Calculated properties

formula & symmetry & system & functional & volume per atom [Å3/atom] \\
\hline
triclinic In$_{13}$Ga$_{14}$Sn$_2$P$_{27}$ & P1 & no spin & r²SCANh & 23.1 \\
triclinic RbTl$_3$Ca$_8$CoTa$_9$NbSbO$_{39}$ & P1 & - & r2SCAN & 14.2 \\